Computed values

Zn3Mo2O9 (P21/m), (010) surface, ending in half a plane of Zn over 2 O
functional: r2SCAN meta-GGA
E_surf: 0.5 J/m²

hexagonal V2N, dilute solid solution of indium
functional: r2SCAN meta-GGA
remark: it replaces V
heat of solution ΔH_sol at the solubility limit: 3.58 eV
relaxation volume ΔV_rel: 8.1 Å³ per solute atom

hexagonal CsNdO2 (P63/mmc, no. 194), (0001)-oriented surface, outermost layer a half-occupied layer of Cs, subsurface O
functional: r2SCAN meta-GGA
E_surf: 0.4 J/m²

triclinic Y6OsI10 (P-1, no. 2), (11-3)-oriented surface, outermost layer 4 I (out of Y4OsI10), subsurface Y, Y4OsI6 (out of Y4OsI10) and Y
functional: r2SCAN+rVV10
calculated band gap at the surface: 0.28 eV

hexagonal CaPdPb (P-62m, no. 189), (11-20)-oriented surface, outermost layer Pd (out of 3 Pd), subsurface 2 Pb and, on the other side, outermost layer 2 Pd (out of 3 Pd), subsurface Ca
functional: r2SCAN meta-GGA
average surface energy: 0.90 J/m²
mean direction-averaged surface stress (tensile positive): 0.3 N/m

monoclinic RbSbO2 (C2/c, no. 15), (11-1)-oriented surface, outermost layer O, subsurface Sb
functional: r2SCAN meta-GGA
shift of the outer O atoms toward the vacuum, relative to the slab midplane: -0.42 angstrom

triclinic C16H16O5S (P-1, no. 2), Cl substitutional on O, 2i site, fractional coordinates 0.1, 0.23, 0.45, in equilibrium with the competing phases the host would decompose into
functional: r2SCAN+rVV10 with HSE06 band edges
remark: further charges may be stable
defect formation energy at mid-gap: 1.04 eV

beta-Li3PO4 (Pmn21), Zn on Li's site, site 4b at 0.25 0.33 0.5
functional: r2SCAN with HSE06 band edges
remark: further charges may be stable
E_ZPL (hole capture, initial charge -1): 6.04 eV
Franck–Condon shift for hole capture at charge -1: 1.61 eV
mean phonon energy ħω for hole capture at q = -1: 62 meV
HR factor S, lower limit (h⁺ capture, charge state -1): 26.1
classical activation barrier to radiationless hole capture at a centre of charge -1: 3.04 eV
E_em (radiative h⁺ capture, initial charge -1): 4.43 eV

cubic LaPt4In (F-43m, no. 216), (111)-oriented surface, outermost layer 3 Pt, subsurface In
functional: r2SCAN meta-GGA
WF: 4.7 eV

orthorhombic Ca2ZrS4 (Pbam, no. 55), (010)-oriented surface, outermost layer S, subsurface Ca, from the bulk band edges
functional: HSE06 hybrid DFT
ionisation energy: 5.4 eV

monoclinic ZrO2 (P21/c), Ca on Zr's site next to Si on Zr's site
functional: HSE06 hybrid DFT
remark: the host may rearrange around Ca_Zr–Si_Zr(0)
metastable acceptor level (0/−) above E_v: 1.88 eV
metastable acceptor level (0/−) below E_c: 3.33 eV

ScRh2Si2 (I4/mmm), (101) surface, ending in Rh over Si and, on the other side, ending in Sc over Rh
functional: r2SCAN meta-GGA
average surface energy: 2.11 J/m²
mean direction-averaged surface stress (tensile positive): 0.8 N/m

hexagonal ErPtIn (P-62m, no. 189), (0001)-oriented surface, outermost layer Pt2In3, subsurface Er3Pt
functional: r2SCAN meta-GGA
WF: 4.1 eV

trigonal WMo2Se2S4 (P3m1, no. 156), (0001)-oriented surface, outermost layer S, subsurface Mo, S and S, from the bulk band edges
functional: HSE06 hybrid DFT
E_vac − E_CBM: 4.4 eV

SrZrF6 (Cmme), S on F's site, site 8m at 0 0.08 0.15, in the growth that favours it most
functional: r2SCAN with HSE06 band edges
remark: further charges may be stable
defect formation energy at the valence band maximum (q = +3): -7.93 eV
defect formation energy at the valence band maximum (q = +2): -4.17 eV
defect formation energy at the valence band maximum (q = +1): -1.19 eV
defect formation energy at the valence band maximum (q = 0): 2.90 eV
defect formation energy at the valence band maximum (q = -1): 7.20 eV

hexagonal LaPd2In (P63/mmc, no. 194), (10-10)-oriented surface, outermost layer LaPd2, subsurface LaPd2
functional: r2SCAN meta-GGA
WF: 3.1 eV

WFeB (Pnma), dilute Si solute
functional: r2SCAN meta-GGA
remark: it replaces B; with a chemical potential of -0.95 eV for the replaced atom
solution enthalpy referenced to the pure solute element: 0.11 eV

triclinic Y3CuO6 (P-1, no. 2)
functional: r2SCAN meta-GGA
NN Cu–O separation: 1.83 angstrom
NN Y–O separation: 2.20 angstrom

wurtzite ZnO, vacancy-mediated Ni diffusion on the Zn sublattice, doubly negative, unpaired electrons: 2
functional: HSE06 hybrid DFT
remark: this method missed its lab check
migration barrier in the (0 0 1) plane: 1.04 eV

triclinic Rb3Pr3P4S16 (P-1, no. 2), Zr substitutional on Pr, Wyckoff site 2i, x = 0.27, y = 0.98, z = 0.53
functional: r2SCAN+rVV10 with HSE06 band edges
number of unpaired non-4f electrons (q = +1): 0.00
number of unpaired non-4f electrons (q = 0): 1
number of unpaired non-4f electrons (q = -1): 0.00

rhombohedral Ti2AlN (R3m, no. 160), (0001)-oriented surface, outermost layer Ti, subsurface N
functional: r2SCAN meta-GGA
WF: 4.8 eV

LiNb6Cl19 (Pmma), Nb vacancy, site 4j at 0.19 0.5 0.28
functional: r2SCAN+rVV10 with HSE06 band edges
remark: further charges may be stable
acceptor level (0/−) above E_v: 1.09 eV
acceptor level (0/−) below E_c: 0.59 eV

triclinic Ag2Pd(SO4)2 (P-1, no. 2), (011)-oriented surface, outermost layer Ag, subsurface O
functional: r2SCAN meta-GGA
E_surf: 0.2 J/m²

cubic In3(PO4)2 (I-43d, no. 220), H at an interstitial site
functional: DD-RSH-CAM
transition level (+/−) above E_v: 4.23 eV
transition level (+/−) below E_c: 1.47 eV